First-principles data

Q: What does DFT-HSE06 give for Li2BaSiO4 [I-42m]?
A: The E_form is -2.7 eV/atom.

Q: What does HSE06+D3 give for monoclinic C5H13Cl3N2Cd [P21, no. 4] (with the lattice vectors of C5H13Cl3N2Zn)?
A: The mean nearest-neighbour distance is 1.268 Å and the mean distance between the cadmium site and the 5 closest atoms is 2.459 Å.

Q: What does DFT-PBEsol give for tetragonal Fe2Ni9As [P4/mmm, no. 123]?
A: The mean atomic volume is 11 Å³ per atom.

Task: estimate the DFT-r2SCAN result for cubic La3Ag3Sb4 [I-43d, no. 220] (with the lattice vectors of La3Au3Sb4).
Answer: electron effective mass m* 0.29 mₑ

Q: What does r2SCAN+rVV10 give for triclinic C20H16Br2 [P-1, no. 2] (+0.75% equibiaxial strain in (001))?
A: The calculated smallest direct gap is 3.377 eV.

Task: estimate the DFT-HSE06 result for orthorhombic Mg2HfZrRh2Ga2 [Fmm2, no. 42] (remark: doubtful: it includes the strain energy of another functional's geometry).
Answer: E_form -0.6 eV/atom

Q: What does DFT-PBEsol give for monoclinic Sr2Fe2BiAsN [Cm, no. 8]?
A: The mean atomic volume is 20 Å³ per atom.

Task: estimate the PET-OMAD-S (machine-learned potential) result for hexagonal RbAlSbH [P63mc, no. 186] (remark: without LO-TO splitting).
Answer: maximum zone-center phonon frequency (no LO-TO splitting) 1583 cm^-1

Task: estimate the DFT-PBEsol result for rhombohedral Co2CrGaO6 [R3, no. 146] (+0.8% equibiaxial strain in (0001)).
Answer: total magnetic moment per atom 0.3 μ_B/atom

Task: estimate the DFT-HSE06 result for hexagonal IrCo5 [P-62m, no. 189] (shear strain of +1.2% between the [1-100] and [0001] directions) (remark: doubtful: the cell isn't fully relaxed).
Answer: D(E) averaged from about 0.2 eV below to about 0.2 eV above EF 0.321 states/eV per atom, spin polarisation in the vicinity of the Fermi level -21.58 %, maximum local spin moment 2.214 μ_B, E_strained − E_unstrained -24.02 meV per atom and tangential stress 0.032 GPa

Q: What does DFT-PBEsol give for cubic MgNi2Ga [Fm-3m, no. 225]?
A: The B0 is 138 GPa.

Q: What does DFT-r2SCAN give for tetragonal Cs2TaCl4I2 [I4/mmm, no. 139]?
A: The E_form is -1.7 eV/atom.

Task: estimate the MS1 result for hexagonal BaCuSb [P63/mmc, no. 194].
Answer: calculated E_gap 0.0 eV

Task: estimate the DFT-PBEsol result for tetragonal K2GaH5 [P4/mmm, no. 123].
Answer: minimum optical phonon frequency ω_min at the Γ point (imaginary modes negative) 91.76 cm^-1

Task: estimate the PET-OMat-S (machine-learned potential) result for orthorhombic Na3PTe4 [Pmn21, no. 31].
Answer: E_form -0.5 eV/atom

Task: estimate the SevenNet-0 (machine-learned potential) result for triclinic TiNiAl4 [P-1, no. 2].
Answer: isotropic aggregate VS 2.563 km s⁻¹ and Debye temperature (elastic) 348.3 K